Computed values

At the HSE06 level, a carbon dangling bond (three silicon neighbors) with added fluorine near the interface between SiO₂ and the polar faces of 4H-SiC (model 3) (0.9 Å into the 4H-SiC from interface 2, the C face, (000-1), of 4H-SiC against SiO2) (remark: one site in one model; shallow levels aren't counted; a lower structure may be missing) shows a most stable charge state from the VBM to the CBM of 4H-SiC of 0.00 e.